DFT results

r²SCAN predicts that Li2 O7 S2 (Pnma) has a shear modulus of 21.9 GPa, a Young's modulus of 55.3 GPa, a Poisson ratio of 0.26, a density of 2.40 g/cm³, a hydrostatic bulk modulus of 38.1 GPa and a universal anisotropy index of 0.54.